orthorhombic SrRhIr intermetallic (Imma, #74) by r²SCAN -> interband ε2 (0.5 eV) 66, interband ε2 (0.75 eV) 48, interband ε2 (1 eV) 49, interband ε2 (1.25 eV) 59, interband ε2 (1.5 eV) 47, interband ε2 (2 eV) 24
rhombohedral CuAu4Zn2Sn intermetallic (R-3m, #166) by r²SCAN -> interband ε2 (0.5 eV) 112, interband ε2 (0.75 eV) 87, interband ε2 (1 eV) 45, interband ε2 (1.25 eV) 30, interband ε2 (1.5 eV) 18, interband ε2 (2 eV) 9.6
Ba2Ag3SnSb4 (P-4m2) by r2SCAN+rVV10 -> interband ε2 (3 eV) 14, interband ε2 (5 eV) 6.1
orthorhombic MnFe intermetallic (Imma, #74) by r²SCAN -> interband ε2 (0.5 eV) 56, interband ε2 (0.75 eV) 35, interband ε2 (1 eV) 27, interband ε2 (1.25 eV) 29, interband ε2 (1.5 eV) 34, interband ε2 (2 eV) 23
hexagonal Y3RhGa3Sn2 intermetallic (P-62m, #189) by r²SCAN -> interband ε2 (3 eV) 19, interband ε2 (5 eV) 7.2
orthorhombic FeCoNiPt intermetallic (Pmmm, #47) by r²SCAN -> interband ε2 (0.5 eV) 28, interband ε2 (0.75 eV) 18, interband ε2 (1 eV) 21, interband ε2 (1.25 eV) 33, interband ε2 (1.5 eV) 35, interband ε2 (2 eV) 32
orthorhombic NbAl2 intermetallic (Cmmm, #65) by r²SCAN -> interband ε2 (0.5 eV) 18, interband ε2 (0.75 eV) 22, interband ε2 (1 eV) 28, interband ε2 (1.25 eV) 36, interband ε2 (1.5 eV) 27, interband ε2 (2 eV) 16
Ba2Zn3InGe4 (P-4m2) by r²SCAN -> interband ε2 (0.5 eV) 15, interband ε2 (0.75 eV) 12, interband ε2 (1 eV) 12, interband ε2 (1.25 eV) 15, interband ε2 (1.5 eV) 17, interband ε2 (2 eV) 22
tetragonal CrPd3 intermetallic (I4/mmm, #139) by r²SCAN -> interband ε2 (3 eV) 11, interband ε2 (5 eV) 6.7
NbMo4 (C2/m) by r²SCAN -> interband ε2 (0.5 eV) 33, interband ε2 (0.75 eV) 24, interband ε2 (1 eV) 32, interband ε2 (1.25 eV) 35, interband ε2 (1.5 eV) 34, interband ε2 (2 eV) 28
orthorhombic rhodium selenide Rh2Se (Cmcm, #63) by r2SCAN+rVV10 -> interband ε2 (3 eV) 16, interband ε2 (5 eV) 4.1
orthorhombic yttrium copper telluride Y4CuTe3 (Cmmm, #65) by r2SCAN+rVV10 -> interband ε2 (3 eV) 8.6, interband ε2 (5 eV) 10
HfMn (Pm-3m) by r²SCAN -> interband ε2 (3 eV) 12, interband ε2 (5 eV) 11
monoclinic AgGa5Al6 intermetallic (C2/m, #12) by r²SCAN -> interband ε2 (0.5 eV) 247, interband ε2 (0.75 eV) 133, interband ε2 (1 eV) 86, interband ε2 (1.25 eV) 61, interband ε2 (1.5 eV) 44, interband ε2 (2 eV) 22
orthorhombic Mg6NiAg5 intermetallic (Immm, #71) by r²SCAN -> interband ε2 (0.5 eV) 49, interband ε2 (0.75 eV) 27, interband ε2 (1 eV) 13, interband ε2 (1.25 eV) 11, interband ε2 (1.5 eV) 14, interband ε2 (2 eV) 17
tetragonal YCoGa5 intermetallic (P4/mmm, #123) by r²SCAN -> interband ε2 (3 eV) 22, interband ε2 (5 eV) 7.8
tetragonal YSc2Ru3 intermetallic (P4/mmm, #123) by r²SCAN -> interband ε2 (3 eV) 11, interband ε2 (5 eV) 11
tetragonal Ti2PdPt9 intermetallic (P4/mmm, #123) by r²SCAN -> interband ε2 (3 eV) 21, interband ε2 (5 eV) 5.5
ScNb5C5 (C2/m) by r²SCAN -> interband ε2 (0.5 eV) 56, interband ε2 (0.75 eV) 37, interband ε2 (1 eV) 29, interband ε2 (1.25 eV) 24, interband ε2 (1.5 eV) 21, interband ε2 (2 eV) 20
cubic indium tin fluoride InSnF6 (Fm-3m, #225) by r²SCAN -> interband ε2 (0.5 eV) 0.00, interband ε2 (0.75 eV) 0.00, interband ε2 (1 eV) 0.00, interband ε2 (1.25 eV) 0.00, interband ε2 (1.5 eV) 0.65, interband ε2 (2 eV) 1.5
Ba4YZn5 (P4/mmm) by r²SCAN -> interband ε2 (0.5 eV) 61, interband ε2 (0.75 eV) 38, interband ε2 (1 eV) 26, interband ε2 (1.25 eV) 19, interband ε2 (1.5 eV) 13, interband ε2 (2 eV) 11
Y2Pd3AuSi4 (P-4m2) by r²SCAN -> interband ε2 (3 eV) 9.8, interband ε2 (5 eV) 7.3
tetragonal Ir3PtGa4 intermetallic (P4/mmm, #123) by r²SCAN -> interband ε2 (3 eV) 12, interband ε2 (5 eV) 7.5
hexagonal LaRhBi intermetallic (P-62m, #189) by r²SCAN -> interband ε2 (3 eV) 20, interband ε2 (5 eV) 9.9
tetragonal yttrium cobalt iridium silicide YCoIrSi2 (I-4m2, #119) by r²SCAN -> interband ε2 (3 eV) 12, interband ε2 (5 eV) 8.5
cubic yttrium telluride Y4Te3 (I-43d, #220) by r2SCAN+rVV10 -> interband ε2 (3 eV) 6.2, interband ε2 (5 eV) 7.6
rhombohedral Pd2AlSn4 intermetallic (R-3m, #166) by r²SCAN -> interband ε2 (0.5 eV) 75, interband ε2 (0.75 eV) 82, interband ε2 (1 eV) 45, interband ε2 (1.25 eV) 35, interband ε2 (1.5 eV) 30, interband ε2 (2 eV) 35
tetragonal lanthanum rhodium gallium phosphide La2Rh4GaP3 (P-4m2, #115) by r²SCAN -> interband ε2 (3 eV) 13, interband ε2 (5 eV) 8.7
cubic TaSn intermetallic (P213, #198) by r²SCAN -> interband ε2 (0.5 eV) 49, interband ε2 (0.75 eV) 27, interband ε2 (1 eV) 25, interband ε2 (1.25 eV) 23, interband ε2 (1.5 eV) 21, interband ε2 (2 eV) 18
CaMg6In2 (P4/mmm) by r²SCAN -> interband ε2 (0.5 eV) 75, interband ε2 (0.75 eV) 67, interband ε2 (1 eV) 52, interband ε2 (1.25 eV) 37, interband ε2 (1.5 eV) 35, interband ε2 (2 eV) 18
tetragonal CaAgAu2Ga intermetallic (I-4m2, #119) by r²SCAN -> interband ε2 (3 eV) 4.9, interband ε2 (5 eV) 4.7
monoclinic Ca3Si2N2 (P21/m, #11) by r²SCAN -> interband ε2 (0.5 eV) 4.1, interband ε2 (0.75 eV) 1.5, interband ε2 (1 eV) 1.2, interband ε2 (1.25 eV) 1.4, interband ε2 (1.5 eV) 1.8, interband ε2 (2 eV) 3.8